Simulation summary

## K2NiF4-type Rb₂CdCl₄
rSCAN results
remark: doubtful: it includes the strain energy of another functional's geometry
formation enthalpy: -1.88 eV/atom

## CaHgI₂ (#166)
RPA@r2SCAN results
formation enthalpy: -1.47 eV/atom

## tetragonal Sr₂ZnMoO₆
r2SCAN results
formation enthalpy: -2.59 eV/atom

## AuCu₂SbS₄ (#121)
PBEsol+D3(BJ) results
remark: doubtful: it includes the strain energy of another functional's geometry
formation enthalpy: -0.18 eV/atom

## Pt4S3Se2Te3 (P3m1)
rVV10 results
formation enthalpy: 0.03 eV/atom

## NbTa₅C₆ (#164)
r2SCAN results
formation enthalpy: -0.73 eV/atom

## PrInSe₂ (#38)
SevenNet-0 (machine-learned potential) results
formation enthalpy: -1.20 eV/atom

## AgPd₂Sn (#99)
PBEsol results
formation enthalpy: -0.22 eV/atom

## Y₅Si (#12)
PET-OMat-S (machine-learned potential) results
formation enthalpy: -0.12 eV/atom

## RbBa₂TlI₆ (#146)
PBEsol results
formation enthalpy: -1.65 eV/atom

## Li₂SnI₆ (#148)
rev-vdW-DF2 results
remark: doubtful: it includes the strain energy of another functional's geometry
formation enthalpy: -1.04 eV/atom

## Ta2WVC4 (Cmmm)
HSE06 results
remark: doubtful: it includes the strain energy of another functional's geometry
formation enthalpy: -0.41 eV/atom